DFT results

compound, symmetry, functional, result
SrYCr2O8, #22, r2SCAN+U, 4d orbital population per Y atom (occupied states) 1.1; occupied Y 4d band centre relative to the VBM -4.84 eV; 3d orbital population per Cr atom (occupied states) 3.9; occupied Cr 3d band centre relative to the VBM -5.71 eV; 2p orbital population per O atom (occupied states) 4.8; occupied O 2p band centre relative to the VBM -4.31 eV
Li5BiO5, #12, r2SCAN meta-GGA, 6s orbital population per Bi atom (occupied states) 0.9; occupied Bi 6s band centre relative to the VBM -8.36 eV; 6p orbital population per Bi atom (occupied states) 1.1; occupied Bi 6p band centre relative to the VBM -3.76 eV; 2p orbital population per O atom (occupied states) 5.2; occupied O 2p band centre relative to the VBM -1.61 eV
Mn2RhGe, #216, r2SCAN meta-GGA, 4p orbital population per Ge atom (occupied states) 3.3; barycentre of the filled part of the Ge 4p band referenced to the Fermi energy -4.30 eV
C21H14N4, #2, r2SCAN+rVV10, 2p orbital population per C atom (occupied states) 2.7; occupied C 2p band centre relative to the VBM -4.86 eV; 1s orbital population per H atom (occupied states) 0.7; occupied H 1s band centre relative to the VBM -5.33 eV; 2p orbital population per N atom (occupied states) 3.4; occupied N 2p band centre relative to the VBM -3.87 eV
GdSc(BO3)2, #148, r2SCAN meta-GGA, 2p orbital population per B atom (occupied states) 1.0; occupied B 2p band centre relative to the VBM -4.38 eV; 2p orbital population per O atom (occupied states) 4.9; occupied O 2p band centre relative to the VBM -2.65 eV
BiAlSe2, #15, r2SCAN+rVV10, 6s orbital population per Bi atom (occupied states) 1.9; barycentre of the filled part of the Bi 6s band referenced to the Fermi energy -10.82 eV; 6p orbital population per Bi atom (occupied states) 2.8; barycentre of the filled part of the Bi 6p band referenced to the Fermi energy -2.76 eV; 3p orbital population per Al atom (occupied states) 1.8; 4p orbital population per Se atom (occupied states) 4.6
SrAg2InAl, #44, r2SCAN meta-GGA, 3p orbital population per Al atom (occupied states) 2.6; barycentre of the filled part of the Al 3p band referenced to the Fermi energy -2.48 eV
ScTi5Ga3, P63/mcm, r2SCAN meta-GGA, 4p orbital population per Ga atom (occupied states) 2.7; barycentre of the filled part of the Ga 4p band referenced to the Fermi energy -2.38 eV
HfTiFeIr, #216, r2SCAN meta-GGA, 5d orbital population per Ir atom (occupied states) 7.9; barycentre of the filled part of the Ir 5d band referenced to the Fermi energy -3.86 eV
MgMnF6, #163, r2SCAN+U, 3d orbital population per Mn atom (occupied states) 4.5; occupied Mn 3d band centre relative to the VBM -3.44 eV; 2p orbital population per F atom (occupied states) 5.6; occupied F 2p band centre relative to the VBM -1.94 eV
La8AgSn2, C2/m, r2SCAN meta-GGA, 5d orbital population per La atom (occupied states) 2.3; barycentre of the filled part of the La 5d band referenced to the Fermi energy -1.24 eV; 4f orbital population per La atom (occupied states) 0.1; barycentre of the filled part of the La 4f band referenced to the Fermi energy -0.97 eV; 4d orbital population per Ag atom (occupied states) 9.7; barycentre of the filled part of the Ag 4d band referenced to the Fermi energy -5.37 eV
Ti6ZnBi2, #189, r2SCAN meta-GGA, 3d orbital population per Ti atom (occupied states) 3.0; barycentre of the filled part of the Ti 3d band referenced to the Fermi energy -1.20 eV; 3d orbital population per Zn atom (occupied states) 9.9; barycentre of the filled part of the Zn 3d band referenced to the Fermi energy -7.26 eV; 6s orbital population per Bi atom (occupied states) 1.6; barycentre of the filled part of the Bi 6s band referenced to the Fermi energy -11.88 eV
LaMg2GaGe, #107, r2SCAN meta-GGA, 4p orbital population per Ga atom (occupied states) 2.9; barycentre of the filled part of the Ga 4p band referenced to the Fermi energy -2.22 eV; 4s orbital population per Ge atom (occupied states) 1.5; barycentre of the filled part of the Ge 4s band referenced to the Fermi energy -8.80 eV; 4p orbital population per Ge atom (occupied states) 3.5; barycentre of the filled part of the Ge 4p band referenced to the Fermi energy -2.64 eV
MgRh2Al, #225, r2SCAN meta-GGA, 4d orbital population per Rh atom (occupied states) 8.6; barycentre of the filled part of the Rh 4d band referenced to the Fermi energy -2.31 eV; 3p orbital population per Al atom (occupied states) 2.3; barycentre of the filled part of the Al 3p band referenced to the Fermi energy -3.38 eV
TiVMn2As4, #10, r2SCAN meta-GGA, 4s orbital population per As atom (occupied states) 1.7; barycentre of the filled part of the As 4s band referenced to the Fermi energy -11.46 eV; 4p orbital population per As atom (occupied states) 3.9; barycentre of the filled part of the As 4p band referenced to the Fermi energy -3.54 eV
C8H5BF3IO4, #2, r2SCAN+rVV10, 2p orbital population per C atom (occupied states) 2.5; occupied C 2p band centre relative to the VBM -4.58 eV; 1s orbital population per H atom (occupied states) 0.6; occupied H 1s band centre relative to the VBM -5.54 eV; 2p orbital population per B atom (occupied states) 1.3; occupied B 2p band centre relative to the VBM -4.69 eV
TiVMoIr, #216, r2SCAN meta-GGA, 5d orbital population per Ir atom (occupied states) 7.8; barycentre of the filled part of the Ir 5d band referenced to the Fermi energy -4.03 eV
La2Mg4NiCu, #38, r2SCAN meta-GGA, 3d orbital population per Cu atom (occupied states) 9.8; barycentre of the filled part of the Cu 3d band referenced to the Fermi energy -3.29 eV
Pt2B, P21/c, r2SCAN meta-GGA, 5d orbital population per Pt atom (occupied states) 8.8; barycentre of the filled part of the Pt 5d band referenced to the Fermi energy -4.06 eV; 2p orbital population per B atom (occupied states) 2.5; barycentre of the filled part of the B 2p band referenced to the Fermi energy -5.73 eV
AuCl5, #63, r2SCAN+rVV10, 5d orbital population per Au atom (occupied states) 9.0; occupied Au 5d band centre relative to the VBM -4.19 eV; 3p orbital population per Cl atom (occupied states) 5.2; occupied Cl 3p band centre relative to the VBM -2.47 eV
Nb3SeI3Br4, #156, r2SCAN+rVV10, 4p orbital population per Br atom (occupied states) 5.2; occupied Br 4p band centre relative to the VBM -3.81 eV
NiRh5Zn2B2, P4/mbm, r2SCAN meta-GGA, 3d orbital population per Ni atom (occupied states) 8.7; barycentre of the filled part of the Ni 3d band referenced to the Fermi energy -2.12 eV; 4d orbital population per Rh atom (occupied states) 8.4; barycentre of the filled part of the Rh 4d band referenced to the Fermi energy -2.87 eV; 3d orbital population per Zn atom (occupied states) 10; barycentre of the filled part of the Zn 3d band referenced to the Fermi energy -7.11 eV
Mg2Co2In, #71, r2SCAN meta-GGA, 3d orbital population per Co atom (occupied states) 8.0; barycentre of the filled part of the Co 3d band referenced to the Fermi energy -1.81 eV; 5s orbital population per In atom (occupied states) 1.5; barycentre of the filled part of the In 5s band referenced to the Fermi energy -6.13 eV; 5p orbital population per In atom (occupied states) 3.1; barycentre of the filled part of the In 5p band referenced to the Fermi energy -3.11 eV
Tutton salt Cs2Mg(SeO4)2·6H2O, -, r2SCAN meta-GGA, 5p orbital population per Cs atom (occupied states) 6.0; occupied Cs 5p band centre relative to the VBM -5.49 eV; 1s orbital population per H atom (occupied states) 0.4; occupied H 1s band centre relative to the VBM -6.41 eV; 4p orbital population per Se atom (occupied states) 1.4; occupied Se 4p band centre relative to the VBM -4.68 eV